Simulation summary

Within DFT (PBE), triclinic Na₄VO₄Cl (P1̄, triclinic) is found to have a net magnetization of 0.0 μB/atom. tetragonal CsGaI₄ (I4̄, tetragonal) was studied in r2SCAN+rVV10, where its net magnetization equals 0.0 μB/atom. cubic K₃BiTe₃ (P2₁3, cubic) was studied in r2SCAN+rVV10, where its net magnetization equals 0.0 μB/atom. monoclinic BiTeBrO₂(TeO₃) (Cm, monoclinic) was studied in r2SCAN+rVV10, where its net magnetization equals 0.0 μB/atom. Within DFT (r2SCAN), orthorhombic VRhPt (Cmcm, orthorhombic) is found to have a net magnetization of 0.0 μB/atom. Within r2SCAN+U+rVV10, K2MnCl5 (P4/mmm) is found to have a net magnetization of 0.0 μB/atom. Within DFT (PBE), orthorhombic TaNbB₂ (Amm2, orthorhombic) is found to have a net magnetization of 0.0 μB/atom. Within DFT (r2SCAN), hexagonal Mn₃Ge₂Sb (P6₃/mmc, hexagonal) is found to have a net magnetization of 1.6 μB/atom.